{"compound": "CdSn₃O₄", "space_group": "P2₁/m", "system": "neutral O vacancy (site 4 of 4), periodic cell with 32 atoms", "method": "Hartree-Fock+SOC", "theoretical largest energy gap near the Fermi level [eV]": 4.575, "theoretical occupied-unoccupied gap [eV]": 4.575}
{"compound": "CaNi₂Zn₃", "space_group": "P6/mmm", "system": "Cu on the Ni site, 1/12 substitution", "method": "N12", "density of states within about 0.4 eV of the Fermi energy [states/eV per atom]": 0.467}